amorphous oxide with a metal composition of In:Ga:Zn = 2:3:1, O atom (bonded to 2 In and 1 Ga; 2.99 Å from the defect) at an O vacancy holding one H (charge +1; as H on metal; the missing O was bonded to 2 In and 1 Ga; nearest metals Ga at 1.9 Å, In at 1.9 Å, In at 2.5 Å, Ga at 2.9 Å and Zn at 3.0 Å) by DFT-r2SCAN (remark: not checked against measurements; a learned potential made the glass; without the cell's charged background, about 0.2 eV higher per unit of positive charge; with the core hole its sign may differ) -> initial-state O 1s binding-energy shift (relative to its element's mean in the defect-free film) -0.28 eV, initial-state O 1s binding-energy shift (relative to the same atom without the defect) -0.02 eV
dissociation of adsorbed C2H6 to adsorbed C2H5 and H on Sc/Si-terminated ScSi(010) (unit cell with c < a < b) by harmonic transition-state theory on rev-vdW-DF2 (remark: this method missed its lab check on barriers) -> log10 of the forward rate constant in s⁻¹ (200 °C) 1.6, log10 of the forward rate constant in s⁻¹ (300 °C) 3.3, log10 of the forward rate constant in s⁻¹ (400 °C) 4.5, log10 of the backward rate constant in s⁻¹ (300 °C, per site at unit coverages) 2.6, log10 of the reaction probability per collision from the gas (300 °C) -8.2
corundum (Al$_2$O$_3$), Bi on the Al site, charge +2, defect conc. 1E20 cm-3, w/o free-carrier scattering by r2SCAN + T-matrix and Boltzmann transport (remark: this method missed its lab check on dopants that give free carriers; the defect's scattering is probably a little low) -> mean phonon-defect scattering rate from the force-constant change alone (2 THz) 0.42 ns⁻¹, mean phonon-defect scattering rate from the force-constant change alone (3 THz) 2.3 ns⁻¹, mean phonon-defect scattering rate from the force-constant change alone (4 THz) 8.1 ns⁻¹, mean phonon-defect scattering rate from the force-constant change alone (6 THz) 63 ns⁻¹, mean phonon-defect scattering rate from the force-constant change alone (8 THz) 130 ns⁻¹, mean phonon-defect scattering rate from the force-constant change alone (12 THz) 170 ns⁻¹
Mg3CdTe4 (P-43m), Cr on Mg's site, an ordered alloy, with the pure elements as reservoirs by DFT-HSE06 (remark: a hybrid suits this metal reservoir poorly; not checked against measurements) -> formation energy with Fermi level in mid gap 1.58 eV, most stable charge with Fermi level in mid gap 0.00 e, formation energy with Fermi level at valence band top (charge +1) 1.23 eV, formation energy with Fermi level at valence band top (charge 0) 1.58 eV, formation energy with Fermi level at valence band top (charge -1) 3.49 eV
In-Zn-O in the amorphous phase (In:Zn at. ratio 1:2), In atom (bonded to 6 O; 3.90 Å from the defect) at interstitial H (charge -1; as H on metal; nearest metals Zn at 1.6 Å, In at 1.9 Å, Zn at 2.1 Å, Zn at 2.6 Å and Zn at 3.2 Å) by DFT-r2SCAN (remark: such values missed their lab check, which had only other elements; a learned potential made the glass; usually not the lowest form at this charge) -> quadrupole coupling C_Q of ¹¹⁵In 168 MHz, field-gradient asymmetry η 0.05
an adatom of Sc on free-standing monolayer 2H-MoTe2 by DFT-HSE06 (remark: the same atoms are lower as another defect; the spin is unsure; may be a broken-symmetry spin state; such sites, shapes and spins missed their lab check) -> net spin moment (charge 0) 1 μB, net spin moment (charge -1) 2 μB
a Si dangling bond (backed by two C and one O) near the interface of SiO2 on 3C-SiC(001), 0.8 Å into the 3C-SiC from interface 2, total charge 0, reaction: Si• + H2 → Si-H + H by HISS (remark: one path at one site in one model; the same calculation in HSE06 missed its lab check) -> forward barrier 1.22 eV, reverse barrier 0.18 eV, reaction energy (final less initial state) 1.04 eV
interstitial-type Cu defect near the boundary of a SiO2 layer on Si3N4, 0.5 Å into the amorphous SiO2 from interface 2, bonded to 2 N + 2 O at charge +2, bonded to 1 N + 1 O + 2 Si at charge -1 by DFT-r2SCAN (remark: one site in one model; a metastable level in HSE06; its depth differs with its charge; the same calculation in HSE06 missed its lab check) -> transition level above valence band of amorphous Si3N4 (+1/0) 2.35 eV
a shorted capacitor of wurtzite AlN (0001) between Pt(111) electrodes, 8 cation planes thick, fcc Pt strained to fit the film, single domain, with 1/3 O added for each outermost cation at its top interface by r2SCAN+rVV10 (remark: not checked against measurements; an electrode reconstructed; an interface reacted) -> difference between the polarities in the two interfaces' mean electron barrier (polarized up minus down) -0.60 eV, energy difference between the polarities (polarized up minus down) 0.58 J/m², voltage on the top electrode that makes both polarities equally stable (to first order) -0.22 V
amorphous Ga-Zn oxide (Ga:Zn = 1:1), O atom (bonded to 2 Ga; 3.88 Å from the defect) at interstitial H (charge +1; as a hydroxyl; nearest metals Ga at 2.4 Å, Ga at 2.5 Å, Zn at 2.8 Å, Zn at 2.8 Å and Ga at 3.0 Å) by DFT-r2SCAN (remark: such values missed their lab check; a learned potential made the glass) -> quadrupole coupling C_Q of ¹⁷O -5.55 MHz, field-gradient asymmetry η 0.44
bare GaAs (110) substrate, surface As atom (bonded to 3 Ga, and to Cl of the adsorbate; 0.4 Å below the adsorbate-free surface's top heavy atom) beside reacted Cl2 (split into Cl (on As) and Cl (on Ga)), at a coverage of 0.74/nm² by PBEsol ΔSCF on r2SCAN+rVV10 geometries (remark: its lab check passed, but had no case like this; other products may be lower) -> core-level As 3d5/2 binding-energy shift (relative to the substrate's own line) 1.07 eV
adsorbate-free InAs(110), etch step *AsH + HF(g) → F (on 1 In) + *AsH-H (HF splitting its H-F bond; once the site has reacted with 1 HF), supercell cross-section 1.57 nm² by rev-vdW-DF2//r2SCAN+rVV10 (remark: not checked against measurements; a higher saddle may lie on the way; the saddle covers only a later part of the step) -> activation barrier (from the adsorbed state) 1.14 eV, transition-state energy (relative to the separated reactants) 0.09 eV
In-Ga-O in the amorphous phase (In:Ga at. ratio 1:1), In atom (bonded to 5 O at 2.04 to 2.36 Å), pristine, quenched model 6 by LAK on r2SCAN geometries (remark: such values missed their lab check, which had only other elements; a learned potential made the glass; the sign means little, as η is near 1) -> quadrupole coupling C_Q of ¹¹⁵In 257 MHz
zincblende CdTe (F-43m), Pb_Cd, chemical potentials referenced to the elemental phases by DFT-HSE06 (remark: not checked against measurements) -> formation energy with Fermi level in mid gap 1.17 eV, most stable charge with Fermi level in mid gap 0.00 e, formation energy with Fermi level at valence band top (charge +2) 0.60 eV, formation energy with Fermi level at valence band top (charge +1) 0.66 eV, formation energy with Fermi level at valence band top (charge 0) 1.17 eV
amorphous Ga-Zn oxide (Ga:Zn = 2:1), O atom (bonded to 2 Ga and 1 Zn; to 3 Ga without the defect; 3.64 Å from the defect) at an O vacancy with one H 4.1 Å away (charge -1; as H on metal; the missing O was bonded to 2 Ga and 1 Zn; the metals nearest to the vacant site are Zn at 1.3 Å, Ga at 1.4 Å, Ga at 2.5 Å, Ga at 3.3 Å and Ga at 3.7 Å) by DFT-r2SCAN (remark: not checked against measurements; a learned potential made the glass; metals trap two of the electrons; includes a lasting rearrangement of the glass; without the cell's charged background, about 0.2 eV higher per unit of positive charge; with the core hole its sign may differ) -> initial-state O 1s binding-energy shift (relative to its element's mean in the defect-free film) -0.31 eV, initial-state O 1s binding-energy shift (relative to the same atom without the defect) -0.35 eV
HfZrO4 (Pc), La on Zr's site next to W on Hf's site, an ordered alloy, in its lowest form at each charge by DFT-r2SCAN (remark: not checked against measurements) -> lowest principal value of the elastic dipole (positive if it expands the crystal) (charge +1, Fermi level at the valence band top) 8.7 eV, middle principal value of the elastic dipole (positive if it expands the crystal) (charge +1, Fermi level at the valence band top) 12.0 eV, highest principal value of the elastic dipole (positive if it expands the crystal) (charge +1, Fermi level at the valence band top) 18.9 eV
W (Im-3m), ordered alloy formed by replacing 1 out of every 16 W atoms with Mn, charge-neutral W15Mn cell with Pm-3m symmetry, uniaxial tensile loading along [100], all other stress components relaxed to zero by DFT-r2SCAN -> transverse strain (perpendicular to the load and to [010], at 15% tensile strain) -4.5 %, transverse strain (perpendicular to the load and to [010], at 17.5% tensile strain) -5.4 %, transverse strain (perpendicular to the load and to [010], at 20% tensile strain) -6.5 %
pristine bixbyite-type Y2O3(111), Cl atom (in Cl3Hf; bonded to Hf) of reacted HfCl4 (split into Cl3Hf (on O and Y) and Cl (on Y)), at a coverage of 0.52/nm² by HSE06 ΔSCF on r2SCAN+rVV10 geometries (remark: not checked against measurements; other products may be lower) -> core-level Cl 2p3/2 binding-energy shift (relative to Cl bonded to Hf in gaseous HfCl4) -3.55 eV
adsorbate-free AlAs(110), neutral Si atom on As's site, periodic surface cell, 1.36 nm² by r2SCAN+rVV10 (remark: this method missed its lab check) -> segregation energy from the sixth atomic layer to the top atomic layer (negative if favourable) -0.51 eV, segregation energy from the sixth atomic layer to the third atomic layer (negative if favourable) -0.11 eV, segregation energy from the sixth atomic layer to the fourth atomic layer (negative if favourable) -0.04 eV
aqueous-phase scission of the Si–Si bond in SiF3-SiF3 (a molecular model of silicon) by HF, 3 added explicit waters, c(etchant) = 1 mol/L, along the associative path by ωB97M-V/C-PCM//B3LYP-D4 (remark: this method missed its lab check; no saddle was found, so a constrained structure stands in for it) -> Gibbs energy of the second transition state relative to the separated reactants (Si-Si breaks, 25 °C) 42.8 kJ/mol
cassiterite (SnO2), C_O, N↑ − N↓ equivalent to 1 μB at q = +3 and 0 μB at q = +2 by DFT-r2SCAN (remark: it has rearranged away from the named sites; the same atoms are lower as another defect; one vibration describes it poorly; from an extrapolated curve; such values missed their lab check) -> Huang Rhys factor (charge +2, from the geometry of charge +3) 62
polar orthorhombic Hf0.5Zr0.5O2 (space group Pca2_1) with 12.5% of the cations replaced by Y and 6.25% by Mo, at zero stress, single quasirandom Hf13Zr13Y4Mo2O64 supercell without domain walls, tensor axes: 1 long axis, 3 along P (P = 0 in fluorite) by DFT-HSE06 (remark: not checked against measurements) -> piezoelectric constant d33 -3.0 pm/V, piezoelectric constant d31 -10.9 pm/V, piezoelectric constant d32 -1.5 pm/V, piezoelectric constant d15 -7.8 pm/V, piezoelectric constant d24 5.8 pm/V, piezoelectric constant d33,f of a clamped film (along c) -5.31 pm/V
isolated slab of 6 cation layers cleaved from bulk rutile TiO2 (P42/mnm) along the (110) plane, 2×1 lateral cell (38 Å²), no adsorbates, 1 substitutional Ce at Ti sites, dopants in the subsurface cation layer by r2SCAN+rVV10 (remark: not checked against measurements) -> mean change on doping in the bond vectors of cation layer 1 (counted from the face near the dopants) 0.06 Å, mean change on doping in the bond vectors of cation layer 2 (counted from the face near the dopants) 0.17 Å, mean change on doping in the bond vectors of cation layer 3 (counted from the face near the dopants) 0.03 Å, mean change on doping in the bond vectors of cation layer 4 (counted from the face near the dopants) 0.02 Å, mean change on doping in the bond vectors of cation layer 5 (counted from the face near the dopants) 0.01 Å, mean change on doping in the bond vectors of cation layer 6 (counted from the face near the dopants) 0.01 Å
CHNH2 on Al-terminated Ni2Al3(10-11) by RPBE//rev-vdW-DF2 (remark: the same calculation in rev-vdW-DF2 missed its lab check) -> formation energy (against CH4(g), NH3(g) and H2(g)) 1.12 eV